Calculated properties

Crystal; Space group; Theory; Result
Sr2Rh4Ga3Sn; P-4m2; DFT-r2SCAN; V/N 19.8 Å³ per atom
In2Te2S; Imm2; r²SCAN+rVV10; "average atomic basin volume of indium from Bader analysis 22.8 Å^3; average atomic basin volume of tellurium from Bader analysis 41.9 Å^3; average atomic basin volume of sulfur from Bader analysis 34.1 Å^3"
Ba2ScTaSe6; Fm-3m; r²SCAN+rVV10; "elastic stiffness constant C11 119 GPa; elastic stiffness constant C12 39.6 GPa; elastic stiffness constant C44 28.7 GPa"
Ir2CrGa; I4/mmm; DFT-r2SCAN; "EFG tensor eigenvalue Vzz for Cr -1.53 ×10²¹ V/m²; Cr-site field-gradient asymmetry parameter 0.00; size of the Cr NMR quadrupolar coupling CQ 5.56 MHz; position of the highest-frequency peak in the chromium NQR spectrum 2.78 MHz; EFG tensor eigenvalue Vzz for Ga -0.75 ×10²¹ V/m²; Ga-site field-gradient asymmetry parameter 0.00"
KTl2Zn2F7; I4/mmm; DFT-r2SCAN; computed electronic band gap 4.33 eV
Y2Rh5Ge2Bi; P4/mbm; DFT-r2SCAN; V/N 17.7 Å³ per atom
Ti2CoNiIr2Ga2; P-4m2; DFT-r2SCAN; "shear elastic modulus 64.5 GPa; Young's modulus E 176 GPa; ν 0.36; density 11.3 g cm⁻³; inverse volume compressibility 211 GPa; universal elastic anisotropy index 3.0"
CaPt2GaSn; P4/nmm; DFT-r2SCAN; Fermi-level density of states g(EF) in the presence of SOC 0.57 per eV per atom
tin sesquiselenide (Sn2Se3); Cc; r²SCAN+rVV10; bulk modulus B0 20 GPa
Na2YbNb2O7; Imm2; DFT-r2SCAN; computed band gap including spin-orbit coupling 0.00 eV
ScAuGe; P-6m2; DFT-r2SCAN; "volume-specific absorption cross-section σ_abs/V of a small sphere in H₂O (400–700 nm) 11 μm²/μm³; volume-specific absorption cross-section σ_abs/V of a small sphere in H₂O (700–1350 nm) 3.0 μm²/μm³"
Cs2ZnTiSe4; Fddd; r²SCAN+rVV10; "average atomic basin volume of cesium from Bader analysis 39.4 Å^3; average atomic basin volume of zinc from Bader analysis 14.5 Å^3; average atomic basin volume of titanium from Bader analysis 10.8 Å^3; average atomic basin volume of selenium from Bader analysis 40.6 Å^3"